DFT results

| Compound | Case | Functional | Result |
|---|---|---|---|
| gaseous MoCp2H2 | name: bis(cyclopentadienyl)dihydridomolybdenum | ωB97X-D3(BJ) | shortest Mo–C bond length (central atom to ligand) 2.224 angstrom; maximum Mo–C distance (central atom to ligand) 2.314 angstrom; molybdenum–hydrogen distance (centre to ligand) 1.672 angstrom; angle subtended at Mo by the centres of the cyclopentadienyl rings 152 degrees; angle subtended at Mo by the cyclopentadienyl ring centre and the H atom 101 degrees; hydrogen–molybdenum–hydrogen angle 75 degrees |
| gaseous Mo(CH2CHCH2)4 | - | PBE0-D3(BJ) | closest molybdenum-carbon contact between central atom and ligand 2.292 angstrom; longest center-to-ligand Mo-C distance 2.356 angstrom; q_IAO(Mo) of the central atom 0.91 e; central-atom Mo net charge from Bader charge analysis 1.39 e |
| gaseous Mo(CH2CHCHCH2)3 | - | PBE0-D3(BJ) | closest molybdenum-carbon contact between central atom and ligand 2.224 angstrom; longest center-to-ligand Mo-C distance 2.371 angstrom; q_IAO(Mo) of the central atom 0.84 e; central-atom Mo net charge from Bader charge analysis 1.33 e |
| gaseous MoMe5 | - | PBE0-D3(BJ) | closest Mo-C separation between the central atom and its ligands 2.076 angstrom; d_max(Mo-C), center to ligand 2.116 angstrom; q_IAO of the central Mo 1.22 e; QTAIM atomic charge q(Mo) at the central atom 1.70 e |
| gaseous MoCp2F⁺ | singlet, cation of: bis(cyclopentadienyl)fluoromolybdenum | ωB97X-D3(BJ) | shortest Mo–C bond length (central atom to ligand) 2.270 angstrom; maximum Mo–C distance (central atom to ligand) 2.339 angstrom; Mo–F separation 1.864 angstrom; angle subtended at Mo by the centres of the cyclopentadienyl rings 139 degrees; angle subtended at Mo by the cyclopentadienyl ring centre and the F atom 110 degrees |